Simulation summary

According to SevenNet-0 (machine-learned potential), Nb2WSi2 [P4/mbm] has a frequency of the lowest Γ-point optical mode (negative values denote imaginary frequencies) of 78.16 cm⁻¹.
At the PET-OMat-S (machine-learned potential) level, the V_C[0] defect (next to 1 C) in disilicon carbide [P2/m] (Si-rich environment, 24 atoms per supercell) shows a formation energy E_f of 2.9 eV.
At the DFT (PBEsol) level, the (0001) surface of Pd3Se2 [R32] (7.8 Å thick film) shows an electron work function of 5.3 eV.
According to r2SCAN meta-GGA, HgZn4STe4 [Imm2] has a hole effective mass (harmonic mean over directions) of 0.209 m_e.
At the MACE-MPA-0+D3(BJ) (machine-learned potential) level, the V_S[0] defect in GaSI [Pmn2_1] (36-atom cell, μ_i = μ_i(pure element)) shows a formation energy E_f of 2.4 eV.
At the GAM level, the (010) surface of RhCu5Al6 [Cmmm] (12.6 Å thick film) shows a DOS near E_F (about ±0.2 eV) of 0.253 states/eV per atom.
At the SevenNet-0 (machine-learned potential) level, 9R perovskite barium metasilicate shows a formation enthalpy of -2.7 eV/atom. Measurements on BaSiO3 (P212121) find a formation enthalpy of -1623.6 kJ/mol (298 K).
At the GW (G0W0@r²SCAN) level, AgBSe2 [P1] shows a computed largest spacing between adjacent energy levels near the Fermi level of 1.705 eV and a computed E_gap (HOMO-LUMO) of 1.705 eV.